## Th2P2Te (P-3m1)
r2SCAN+rVV10 results
D_calc: 7.43 g/cm^3
decomposition energy (negative if stable): 138 meV per atom
cohesive energy per atom: 5.90 eV atom⁻¹

## Hf5Sn3 (P6_3/mcm)
DFT-r2SCAN results
D_calc: 11.88 g/cm^3
decomposition energy (negative if stable): -41 meV per atom
cohesive energy per atom: 5.63 eV atom⁻¹
N(EF): 0.45 per eV per atom

## Ag3Ni2F7 (C2/m), start: HSE06
spin-polarised G0W0 from HSE06 results
energy of the lowest unoccupied d state relative to the CBM (G0W0 on HSE06): 2.47 eV

## Na2CoF4 (Pbam)
r2SCAN+U results
formation energy per atom: -2.73 eV atom⁻¹

## NiTcO3 (P-1)
r2SCAN+U results
max. atomic moment: 1.65 μ_B
spontaneous magnetization: 0.00 T
energy by which FM order is favored over the best competing order: -95.7 meV per magnetic atom

## ZrCoAs (R3m)
DFT-r2SCAN results
volume per atom: 15.7 A^3/atom

## LaPdP (P63/mmc)
DFT-r2SCAN results
volume per atom: 21.1 A^3/atom

## Cs2KAlF6 (P1)
DFT-r2SCAN results
volume per atom: 18.2 A^3/atom

## MgF2·5H2O (C2/c)
r2SCAN+D3 results
D_calc: 1.86 g/cm^3
decomposition energy (negative if stable): 25 meV per atom

## Ni3PdO4 (R-3m)
r2SCAN+U results
formation energy per atom: -0.96 eV atom⁻¹

## Li2RhF7 (P4_2/m)
DFT-PBE results
magnetic moment: 0.00 μB/atom

## LiAlSiI4Br4 (P2_13)
DFT-HSE06 results
calculated band-gap energy: 3.82 eV

## CsBiF6 (Fm-3m)
DFT-HSE06 results
calculated smallest valence-to-conduction band separation at the same k-point: 5.80 eV

## Li3B2Cl9 (P-1)
r2SCAN+rVV10 results
D_calc: 2.00 g/cm^3
decomposition energy (negative if stable): 26 meV per atom
cohesive energy per atom: 3.65 eV atom⁻¹

## Rb2PoF6 (I4/m)
PBE0 results
magnetic moment: 0.00 μB/atom

## AgCrP2S6 (P2/c)
DFT-PBE results
max. atomic moment: 2.55 μ_B
spontaneous magnetization: 0.00 T
energy by which FM order is favored over the best competing order: -53 meV per magnetic atom

## K2Mn3V2O9 (P-3m1)
r2SCAN+U results
volume per atom: 14.7 A^3/atom

## Cs2Ti2Si2O9 (P-3m1)
DFT-r2SCAN results
magnetic moment: 0.00 μB/atom

## C14 Laves phase NbFe2
DFT-r2SCAN results
volume per atom: 13.7 A^3/atom

## Rh2CoGe (I4/mmm)
DFT-r2SCAN results
volume per atom: 13.2 A^3/atom

## HfNF (I4/mmm)
DFT-r2SCAN results
magnetic moment: 0.00 μB/atom

## BaTlAsP6 (P21/m)
DFT-HSE06 results
calculated band-gap energy: 1.99 eV

## CsAlCr2Se4 (F222)
DFT-PBE results
max. atomic moment: 2.99 μ_B
spontaneous magnetization: 0.00 T
energy by which FM order is favored over the best competing order: -371 meV per magnetic atom

## Mg5Ni3Sb (C222), spin polarisation off
DFT-r2SCAN results
formation energy per atom: -0.20 eV atom⁻¹

## LiAuF2 (R-3m)
DFT-r2SCAN results
volume per atom: 11.9 A^3/atom

## ZnV2O6 (C2)
DFT-r2SCAN results
D_calc: 2.21 g/cm^3
decomposition energy (negative if stable): 42 meV per atom
cohesive energy per atom: 5.38 eV atom⁻¹

## Li2SnN2 (P-3m1)
DFT-r2SCAN results
D_calc: 5.34 g/cm^3
cohesive energy per atom: 3.57 eV atom⁻¹

## Cu3MnS4 (P-43m)
DFT-r2SCAN results
max. atomic moment: 2.29 μ_B
spontaneous magnetization: 0.00 T
energy by which FM order is favored over the best competing order: -4 meV per magnetic atom

## Na3GdH6 (P21/c)
r2SCAN+rVV10 results
calculated band-gap energy: 2.08 eV

## Rb3Sb7 (R3m)
HSEsol results
formation energy per atom: -0.26 eV atom⁻¹

## Ba3Co2FeO8 (P3m1)
r2SCAN+U results
calculated band-gap energy: 0.00 eV

## KBePO4 (Pna2_1)
DFT-r2SCAN results
ε_elec from r2SCAN: 2.40